Simulation summary

crystal  system  method  remark  calculated host bandgap before doping [eV]
iodine-doped 2H-MoS2 (P63/mmc) at a doping level of 7.7×10²⁰ atoms/cm³ (2.08% S-site substitution)  bulk layered crystal, periodic array of neutral dopants, at the undoped r2SCAN+rVV10 lattice, no spin-orbit coupling  r2SCAN on r2SCAN+rVV10 geometries  not checked against measurements  1.030